{"formula": "vacuum-separated ZrO2 (110) slab containing 6 cation planes and constructed from the tetragonal structure (space group P42/nmc)", "case": "indices referred to a 3.6 × 3.6 × 5.2 Å cell, 1 × (2 N substituting for 3 O) per 26 Å² surface cell on each side", "xc": "r2SCAN+rVV10", "remark": "not checked against measurements; it may have no barrier to the lower form; only metastable", "cation layer 1–2 spacing (numbering from the higher-E_vac side) [angstrom]": 2.474, "cation layer 2–3 spacing (numbering from the higher-E_vac side) [angstrom]": 2.557, "cation layer 3–4 spacing (numbering from the higher-E_vac side) [angstrom]": 2.540, "cation layer 4–5 spacing (numbering from the higher-E_vac side) [angstrom]": 2.553, "cation layer 5–6 spacing (numbering from the higher-E_vac side) [angstrom]": 2.313}